## zinc telluride, N-for-Te substitution (N_{Te}), q = -1
r2SCAN results
onsite force constant Φii of the nitrogen atom along any direction: 13.1 eV/Å²